Computed values

r2SCAN meta-GGA predicts that orthorhombic Ru2NbTa (Imma) has a ΔHf of -0.32 eV/atom.

PET-OMat-S (machine-learned potential) gives rhombohedral Al5P3BiSb (R3m) a ΔHf of -0.29 eV/atom.